First-principles data

At the HSE06@PBE level, Cd3ZnTeSSe2 (space group Cm) shows a calculated band gap of 1.50 eV.
At the rev-vdW-DF2 level, trigonal Cl1 I5 Mg3 (space group P31m) (remark: doubtful) shows an orientationally averaged effective hole mass (harmonic average) of 0.671 m_e.
According to PBE, KRb2Au3Sb2 (space group R-3m) has a cell volume per atom of 34.5 Å3/atom.
At the PBE+D3(BJ) level, a two-dimensional structure of monoclinic ordered In0.75Ga0.25Se0.75S0.25 (space group Cm) (1 layer) (remark: doubtful) shows an electron affinity of 4.21 eV.
At the PBE+U+D3(BJ) level, the (110) surface of Na3Cu2F5 (space group I4/mmm) (9.5 Å film) shows an E_vac − E_VBM of 4.51 eV.
At the PBE level, a neutral V_W center in a sheet of WS2 (tungsten disulfide) (36-atom cell, S-rich) shows a defect formation enthalpy ΔH_f of 4.03 eV.
At the MS2 level, a two-dimensional structure of ordered Hf0.5Zr0.5SnSe4 shows a density of states within about 0.4 eV of the Fermi energy of 0.160 states/eV per atom.
According to LDA, TaNbAl6 (space group C2/m) has a density of states within about 0.4 eV of the Fermi energy of 0.175 states/eV per atom.
At the PBEsol level, the (110) α′-CoFe surface (11.9 Å film) shows a surface energy of 2.62 J m-2.
According to LDA, a two-dimensional structure of hexagonal InS (indium monosulfide) (space group P63/mmc) (4 layers) has a calculated band gap of 0.86 eV. When bulk InS (orthorhombic, Pnnm) is measured, the band gap is 1.9 eV.
According to PBEsol, a neutral V_Sb center in monoclinic Mg3Sb2 (magnesium antimonide) (space group C2/m) (under -2% of biaxial strain in the (10-10) plane, 30-atom cell, Mg-rich) has a defect formation enthalpy ΔH_f of 1.27 eV.
At the HSE06@PBE level, the (010) monoclinic ordered Hf0.5Zr0.5O2 surface (space group P21/c) (9.7 Å film) shows an electron affinity of 2.82 eV.